DFT results

| Crystal | Space group | Case | Theory | Remark | Result |
|---|---|---|---|---|---|
| WGe2(110) surface | I4/mmm, No. 139 | film thickness 9.4 Å | PBE | - | surface energy 1.60 J/m² |
| Y3C2Br | P-3m1 | (11-20) surface, 3.6 Å film | PBE | - | electron affinity 1.11 eV |
| RuRh | R-3m | (11-20) surface, 5.3 Å film | PBEsol | - | density of states within about 0.2 eV of the Fermi level 1.516 states/eV per atom |
| HfSiC2(11-20) surface | R3m, No. 160 | film thickness 9.9 Å | WC | doubtful: it includes the strain energy of another functional's geometry | surface energy 1.71 J/m² |
| ordered MgSe0.75Te0.25(010) surface | Cm, No. 8 | film thickness 8.6 Å | LDA | - | ionization energy 6.29 eV |
| zinc blende SiC | - | nitrogen substituting for carbon (N_C), 1/27 substitution | PBEsol | - | substitution energy -1.01 eV |
| SnGeSe2 | Pmc21 | - | SCAN | doubtful | electron effective mass 0.26 electron masses |
| ordered Mg0.5Cd0.5Te(11-20) surface | P3m1, No. 156 | film thickness 9.1 Å | HSE06@PBE | - | theoretical band gap 2.90 eV |
| ordered Na0.25Li0.75NbO3 | C2, No. 5 | - | PBEsol | - | volume 12.1 Å³ per atom |
| WMo2SnTe8 | Pm, No. 6 | - | LDA | - | density of states within about 0.4 eV of the Fermi level 0.491 states/eV per atom |
| ordered Hf0.5Zr0.5N | Pmmn, No. 59 | - | PET-OMat-S (machine-learned potential) | - | volume 11.9 Å³ per atom |
| CaGa2 | P63/mmc, No. 194 | - | PBEsol | - | volume 20.4 Å³ per atom |